Calculated properties

SevenNet-0+D3(BJ) (machine-learned potential) gives K2TiF4Cl2 [C2/m] a bulk modulus B of 22 GPa. HSE06+D3 predicts that NaAlP₂Se₃S₃ [P1] has a lattice parameter a of 6.218 Å, a b of 6.233 Å, a unit-cell edge length c of 7.057 Å, a mass density of 3.230 g/cm3 and a mean nearest-neighbor separation of 2.199 Å. PET-OMat-S (machine-learned potential) predicts that BaAu5Zn [I-4m2] (remark: without LO-TO splitting) has a maximum zone-center phonon frequency (no LO-TO splitting) of 147 cm^-1. SevenNet-0 (machine-learned potential) predicts that B19 WIr [Pmma] (-2.25% biaxial strain parallel to (010)) has an E_strained − E_unstrained of 18.20 meV atom⁻¹ and a mean biaxial stress (tension positive) of -7.541 GPa.